{"formula": "bare Si(100), with buckled dimers (p(2×2)) versus methylated amorphous SiO2 (a model of SiOCH), with 2.8 Si-CH3 and 1.4 OH per nm²", "case": "initial uptake of GeCl4 with no inhibitor, P_prec = 10 Pa", "xc": "transition-state theory on HSE06-D3(BJ)//r2SCAN+rVV10 (no better than guessing on published processes)", "remark": "r2SCAN+rVV10 missed its lab check on sticking probabilities; first steps on ideal surfaces, not a film's selectivity; one patch of a glass that a learned potential made; the slab may have a lower form; this approach missed its lab check on selectivity; uptake on bare Si may be too low", "base-10 logarithm of the relative uptake rate on bare silicon versus SiOCH at 400 °C": 8.1, "base-10 logarithm of the relative uptake rate on bare silicon versus SiOCH at 500 °C": 7.3, "base-10 logarithm of the relative uptake rate on bare silicon versus SiOCH at 600 °C": 6.6}